Computed values

Task: estimate the LDA (VWN) result for WC-type tantalum monocarbide [P6̄m2].
Answer: DOS near EF (about ±0.2 eV) 0.804 states/eV per atom and average vF 3.774 10⁵ m/s

Q: What does WC give for Sr2N [R-3m]?
A: The DOS near EF (about ±0.2 eV) is 0.322 states/eV per atom and the average vF is 4.645 10⁵ m/s.

Q: What does DFT (r2SCAN) give for Zn₂NiAu [Fm3̄m]?
A: The DOS near EF (about ±0.2 eV) is 0.398 states/eV per atom and the average vF is 8.661 10⁵ m/s.

Q: What does DFT (r2SCAN) give for RuHfSr₂O₆ [P4/mmm] (at p = 5 GPa)?
A: The DOS near EF (about ±0.2 eV) is 0.170 states/eV per atom, the spin polarization around the Fermi energy is -90.98 % and the maximum local spin moment is 1.468 Bohr magnetons.

Task: estimate the DFT (LDA) result for Ti₂CGa MAX phase [P6₃/mmc].
Answer: DOS near EF (about ±0.2 eV) 0.350 states/eV per atom

Task: estimate the DFT (PBE) result for PtAg3 [Pm-3m].
Answer: DOS near EF (about ±0.2 eV) 0.329 states/eV per atom and average vF 8.660 10⁵ m/s

Q: What does LAK give for B2 CoFe [Pm-3m]?
A: The DOS near EF (about ±0.2 eV) is 0.259 states/eV per atom, the average vF is 8.231 10⁵ m/s, the spin polarization around the Fermi energy is 1.75 % and the maximum local spin moment is 3.159 Bohr magnetons.
When it is measured, the ordered moment is 3 μB (CuZn type, for Fe, ordered state).

Q: What does DFT (PBEsol) give for Al₃Cu₂ [P3̄m1]?
A: The DOS near EF (about ±0.2 eV) is 0.255 states/eV per atom.

Task: estimate the PW91 result for SnMn₃ [P6₃/mmc] (NM calculation).
Answer: DOS near EF (about ±0.2 eV) 2.554 states/eV per atom

Task: estimate the revPBE result for AlV [P6̄m2] (+4.5% biaxial strain in (0001), no Poisson relaxation).
Answer: DOS near EF (about ±0.2 eV) 0.798 states/eV per atom, average vF 3.277 10⁵ m/s, strain energy 57.09 meV per atom and average in-plane stress (σxx + σyy)/2 (tensile > 0) 11.99 GPa

Task: estimate the DFT (LDA) result for CuMg₃O₄ [Pm3̄m].
Answer: DOS near EF (about ±0.2 eV) 0.164 states/eV per atom, Voigt–Reuss–Hill shear modulus 123.7 GPa, modulus of elasticity (Hill average) 302.2 GPa, second-order elastic constant C11 341.3 GPa, second-order elastic constant C12 100.8 GPa and second-order elastic constant C44 126.1 GPa

Q: What does DFT (PBE) give for Pd₂CuMn [Pmmm] (remark: not the ground state)?
A: The DOS near EF (about ±0.2 eV) is 0.385 states/eV per atom, the average vF is 5.082 10⁵ m/s, the spin polarization around the Fermi energy is -14.68 % and the maximum local spin moment is 3.870 Bohr magnetons.